DFT (r2SCAN) predicts that the (111) facet of CoAl2 (space group #225) (ISPIN = 1) has a surface energy per unit area of 1.57 J m⁻². DFT (r2SCAN) predicts that the (30-32) facet of palladosilicide (dipalladium silicide) has a surface energy per unit area of 1.54 J m⁻². DFT (r2SCAN) predicts that the (11-20) facet of InCr2W2O3F9 (space group #155) (remark: may be polar) has a surface energy per unit area of 0.88 J m⁻². DFT (r2SCAN) gives the (100) facet of RbK3Si4 (space group #218) a surface energy per unit area of 0.30 J m⁻². DFT (r2SCAN) predicts that the (111) facet of Pd2HgPb (space group #225) has a surface energy per unit area of 0.78 J m⁻². DFT (r2SCAN) predicts that the (321) facet of Co2B (dicobalt boride) (space group #140) has a surface energy per unit area of 2.79 J m⁻². DFT (r2SCAN) predicts that the (310) facet of K4NbB3N6 (space group #229) (remark: perhaps lowered by a distortion) has a surface energy per unit area of 0.34 J m⁻². DFT (r2SCAN) gives the (11-24) facet of TaBeB (space group #194) a surface energy per unit area of 3.69 J m⁻².